DFT results

Task: estimate the rev-vdW-DF2 result for YCI in No. 12.
Answer: ΔHf -1.1 eV atom⁻¹